Simulation summary

Crystal & Space group & Case & Method & Result \\
\hline
CuUKS₃ & Cmcm & +1.5% axial strain along [001] at fixed cross-section & DFT-PBEsol & N(E) within ~0.4 eV of EF 0.959 states/eV per atom; spin polarization P close to the Fermi level 97.46 %; maximum atom-resolved spin moment 1.788 Bohr magnetons; elastic strain energy 1.826 meV atom⁻¹; longitudinal stress in uniaxial tension (+) or compression (−) 1.708 GPa \\
CoMo₂Ti & Imm2 & parallel magnetic moments & DFT-PBEsol & N(E) within ~0.4 eV of EF 1.026 states/eV per atom; spin polarization P close to the Fermi level -6.35 %; maximum atom-resolved spin moment 1.029 Bohr magnetons \\